First-principles data

formula, symmetry, case, method, γ_surf [J/m²]
La4Th2C3, P-3m1, (0001) surface, r2SCAN+rVV10, 0.64